First-principles data

* α-cristobalite SiO2(101) with 4.9 single silanols per nm², band of the symmetric C-H stretch of CH3 bonded to N (one mode per cell) at the reacting site after the step O-HfCl3* + MeNH2 → O-HfCl2(NHMe)* + HCl (earlier: HfCl4 binds at O-H and loses Cl as HCl), 1.6 nm² cell: r2SCAN+rVV10 (remark: such values missed their lab check in r2SCAN+rVV10; the product may have lower forms) harmonic frequency 3003 1/cm, anharmonic frequency (Morse estimate) 2875 1/cm, ν̃_harm with H replaced by ²H 2157 1/cm